First-principles data

Compound & Symmetry & Case & Method & Remark & Result \\
\hline
zinc-blende GaAs & F-43m & S$_\text{As}$-V$_\text{As}$ pair, N↑ − N↓ equivalent to 0 μB at q = 0 and 1 μB at q = -1 & HSE06 & the same atoms are lower as another defect; it has rearranged away from the named sites; such energies were too low in their lab check & vertical photoionization energy (electron release from charge -1) 1.03 eV; vertical emission energy if radiative (hole capture at charge -1) 0.32 eV \\
amorphous 2:3:1 indium-gallium-zinc oxide & - & O atom (of a hydroxyl; neighbours Ga at 1.86 Å (which has 4 O), In at 2.11 Å (6 O); H at 1.023 Å; 1.02 Å from the defect) at interstitial H (charge +1; as a hydroxyl; nearest metals Ga at 2.3 Å, In at 2.6 Å, In at 2.7 Å, In at 2.9 Å and In at 2.9 Å), spectral broadening 1 eV, measured ZnO peak used as the energy calibration standard & r2SCAN with half a core hole & such values missed their lab check; a learned potential made the glass & onset of the O K-edge absorption (where the cross-section reaches 0.25 Mb) 533.31 eV; centroid of the O K-edge absorption (over 528 to 548 eV) 540.48 eV; peak energy of the O K-edge absorption (1st of 3 peaks) 534.7 eV; peak energy of the O K-edge absorption (2nd of 3 peaks) 537.3 eV; peak energy of the O K-edge absorption (3rd of 3 peaks) 541.7 eV \\
bare (0001) β-Si$_3$N$_4$ & - & C atom (bonded to 3 C and Ru) of intact adsorbed Ru(EtCp)2, surface coverage 0.67 nm⁻² & r2SCAN ΔSCF on r2SCAN+rVV10 geometries & its lab check passed, but had no case like this; the surface is metastable, as it has a lower form; partly dissociated, with a bond stretched by over 18%; less sure, as electrons probably drifted into a level that the hole pulls down & core-level C 1s binding energy (from the vacuum level of the adsorbate-free surface, calibrated to one measured line) 290.95 eV \\
Ta & Im-3m & Fe on Ta's site at the top of the slip by 1/2[1-11] on (110) & r2SCAN & - & magnetic moment of Fe (on the site nearest the fault plane) 2.12 μB; magnetic moment of Fe (far from the fault) 1.71 μB \\
AlCl₄* on Al-terminated NiAl(100) & - & - & r2SCAN+rVV10//rev-vdW-DF2 & the same calculation in rev-vdW-DF2 missed its lab check; some starts fell apart, so it may be short-lived & formation energy (against Al(s), HCl(g) and H2(g)) -7.77 eV \\
W(110) covered by half a monolayer of O in 3-fold hollow sites with (2×1) periodicity & - & band of the umbrella of CH3 bonded to N (mixed with the antisymmetric deformation of CH3 bonded to N; 2 modes per cell) at the reacting site after the step SiMe3(NMe2) → SiMe3* + NMe2*, 1.1 nm² per periodic cell & r2SCAN+rVV10 & such values missed their lab check in r2SCAN+rVV10; the product may have lower forms & harmonic wavenumber of the band's lowest mode 1390 cm-1; harmonic wavenumber of the band's highest mode 1410 cm-1 \\
the aqueous oxidation of the Si-Sb bond of SiH2(OH)-SbH2 (a cluster model of antimony-doped silicon) by H2O2 with F⁻ & - & 3 further explicit waters, etchant at 1 mol/L, its parts already together, an alternative to the lowest path found, multistep oxidation & PBE0-D3(BJ)/SMD//B3LYP-D4 & this method missed its lab check; a structure keeps a stray imaginary mode & Gibbs energy barrier at 25 °C (largest rise from the reactants or any minimum reached first) 64.3 kJ/mol \\
α-quartz SiO2 & P3221 & vacancy of O next to a vacancy of O, net spin 1 μB at charge +3 and 0 μB at charge +2, in a metastable form at charge +2 & HSE06 & one charge is never the lowest (negative U); an unsure charge correction; one vibration describes it poorly; such values missed their lab check & Huang Rhys factor (charge +3, from the geometry of charge +2) 29; effective phonon energy (charge +3, along the +3/+2 configuration coordinate) 57 meV; Huang Rhys factor (charge +2, from the geometry of charge +3) 81; effective phonon energy (charge +2, along the +3/+2 configuration coordinate) 31 meV; emission width at 0 K (electron capture at charge +3) 0.51 eV \\
amorphous 1:2:1 indium-gallium-zinc oxide & - & metal with a share of the trapped electrons at an O vacancy holding one H (charge -1; with two electrons trapped on metals) & r2SCAN ΔSCF & not checked against measurements; a learned potential made the glass; some sites may ionize in a larger cell; some sites aren't minima in HSE06; some sites include a lasting rearrangement of the glass; most sites are probably less stable than at charge +1 & scatter (1σ) of the core-level Ga 2p binding-energy shift (over 21 sites where that is Ga) 0.18 eV; scatter (1σ) of the core-level In 3d binding-energy shift (over 22 sites where that is In) 0.27 eV \\
4H-SiC & P6$_3$mc & F$_\text{C}$-Sc$_\text{Si}$ pair, 4H polytype, charge 0, C1 but nearly Cs symmetry, atom: the defect's F, with 1 Si and 1 Sc as neighbours & PBEsol at r2SCAN's lattice & - & single-atom (Einstein) wavenumber (stiffest axis, with all other atoms held) 653 cm-1 \\
free-standing (101) slab of polar orthorhombic (Pca21) Hf$_{0.5}$Zr$_{0.5}$O$_2$ with 8 cation layers & - & c is the polar axis, cation planes alternate between Hf and Zr, top and bottom surfaces each carry 3 excess O as peroxide per cell (37 Å²) & LDA on r2SCAN+rVV10 geometries & not checked against measurements; includes the effect of the field from its faces' net charge & excess energy per surface area (mean of both faces, relative to the crystal and free O2 at 0 K) 1.939 J/m²; energy relative to the bulk monoclinic (P21/c) phase and free O2 at 0 K 600.1 meV per cation \\
polar orthorhombic HfO$_2$ & Pca2$_1$ & N$_\text{O}$-Sr$_\text{Hf}$ pair, ground-state structure at each charge state q & HSE06 & not checked against measurements & transition level above valence band (0/-1) 2.23 eV; pressure coefficient of the transition level's height above the valence band (0/-1) -16 meV/GPa; pressure coefficient of the transition level's depth below the conduction band (0/-1) 25 meV/GPa \\
a-La$_2$O$_3$/a-HfO$_2$ interface with a nearby oxygen vacancy & - & a-HfO$_2$ side, 1.3 Å from interface 1, local coordination 3 Hf + 1 La & HSE06 & one site in one model; a metastable level; the glass itself may hold the carrier; this method missed its lab check & transition level above valence band of amorphous La2O3 (0/-1) 4.20 eV; transition level below conduction band of amorphous La2O3 (0/-1) 0.53 eV; transition level above valence band of amorphous HfO2 (0/-1) 4.88 eV; transition level below conduction band of amorphous HfO2 (0/-1) 0.68 eV \\
amorphous 3:2:1 indium-gallium-zinc oxide & - & O atom (bonded to 3 In and 1 Ga; to 2 In and 1 Ga without the defect; 3.63 Å from the defect) at interstitial H (charge -1; as H on metal; nearest metals In at 1.8 Å, In at 2.2 Å, Zn at 2.8 Å, In at 3.2 Å and Ga at 3.4 Å) & r2SCAN & such values missed their lab check; a learned potential made the glass; usually not the lowest form at this charge & quadrupole coupling C_Q of ¹⁷O -3.29 MHz; field-gradient asymmetry η 0.36 \\
niobium-doped 2H-MoTe$_2$ (P63/mmc) at a doping level of 5.4×10²⁰ atoms/cm³ (4.17% Mo-site substitution) & - & non-SOC calculation, bulk layered phase, ordered array of charge-neutral dopants, undoped lattice constants from r2SCAN+rVV10 & LAK on r2SCAN+rVV10 geometries & not checked against measurements & Fermi level below the valence band edge (undoped host with as many holes in rigid bands) 0.121 eV; density of states at the Fermi level (undoped host with as many holes in rigid bands) 8.2e+21 per eV per cm³ \\
reaction 2 NiCp(NO)(g) + 5 [Al(CH3)2Cl]2(g) + 25/2 H2(g) → Ni2Al3(s) + 2 AlCp(g) + 5 Al(CH3)Cl2(g) + 15 CH4(g) + 2 NH3(g) + 2 H2O(g) & - & - & ωB97M-V with measured sublimation enthalpies and rev-vdW-DF2's formation energy of the solid & this method missed its lab check & reaction enthalpy at 298 K -11.82 eV \\